Computed values

[r²SCAN] Ba5Re3O15Cl in P63cm: formation enthalpy = -2.6 eV/atom
[HSE06] Ba2AcBiO6 in Fm-3m: formation enthalpy = -2.3 eV/atom